First-principles data

We ran TASK on a Se vacancy near the interface of amorphous HfO2 on monolayer WSe2 (interface 2, 1.6 Å into the single-layer WSe$_{2}$, bonded to 3 W) (remark: one site in one model; the same calculation in HSE06 missed its lab check) and found that its (0/-1) charge transition level above the VBM of monolayer WSe$_{2}$ is 1.19 eV.